## Cu$_5$As (Cmmm)
r2SCAN results
formation energy from the elements: 0.03 eV atom⁻¹

## CsTlSbF$_5$ (Cmcm)
r2SCAN results
electron mass parallel to the b-axis: 0.54 m0
electron effective mass along a: 0.87 m0
c-axis electron effective mass: 2.1 m0

## cesium hydrogen sulfate (CsHSO₄) (P2₁/m)
r2SCAN results
formation energy from the elements: -1.66 eV atom⁻¹
measured: CsHSO4 (P21/c): formation enthalpy -1145 kJ/mol (298 K)

## C$_{11}$H$_{17}$ClPd (P-1)
r²SCAN+rVV10 shifted to the HSE06 gap results
optical absorption edge at 1 μm⁻¹ (direct transitions only): 4.28 eV
computed absorption onset relative to the band gap: 0.03 eV
optical absorption edge at 10 μm⁻¹ (direct transitions only): 4.30 eV
direct absorption coefficient at 589 nm: 0.00 per μm
ideal solar cell efficiency η (thickness L = 0.5 μm, direct absorption): 0.0 %

## RbLiPb2I6 (R3)
r²SCAN+rVV10 results
nearest-neighbour bond length d(Li–I): 3.00 Å
nearest-neighbour bond length d(Pb–I): 3.15 Å
nearest-neighbour bond length d(Rb–I): 3.49 Å

## A15 Mo$_3$Os
r2SCAN results
mean Mo Bader volume: 14.1 Å³
mean Os Bader volume: 19.1 Å³

## Cs$_6$NbP$_4$ (P6$_3$mc)
r²SCAN+rVV10 results
total magnetic moment per atom: 0.08 μ_B/atom

## C$_{12}$H$_2$Cl$_2$N$_8$O$_{14}$ (P2$_1$/c)
r²SCAN+rVV10 results
electron occupation of the 2p subshell per carbon atom: 2.3
occupied C 2p band center relative to the valence band maximum: -5.58 eV
electron occupation of the 1s subshell per hydrogen atom: 0.4
occupied H 1s band center relative to the valence band maximum: -8.12 eV
electron occupation of the 2p subshell per oxygen atom: 4.3
occupied O 2p band center relative to the valence band maximum: -3.79 eV

## Y$_2$Cu$_3$Ag (P4mm)
r2SCAN results
imaginary part of the interband dielectric function at 3 eV: 11
imaginary part of the interband dielectric function at 5 eV: 7.6

## PdPt$_{15}$Cu$_4$ (P4/mmm)
r2SCAN results
CIE 1976 lightness: 89
a*: 0.00
CIELAB yellow-blue coordinate b*: 4
chroma (C*$_{ab}$): 4

## Ba$_3$Te$_4$O$_{11}$ (P-1)
r²SCAN shifted to the HSE06 gap results
long-wavelength refractive index: 1.93
ε$_{inf}$: 3.74
optical constant n at 589 nm: 1.98
long-wavelength birefringence: 0.104
birefringence Δn at 589 nm: 0.124
Abbe number: 26

## inverse Heusler Mn2RhGa (F-43m)
r2SCAN results
mean Mn Bader volume: 11.8 Å³
mean Rh Bader volume: 18.5 Å³
mean Ga Bader volume: 13.5 Å³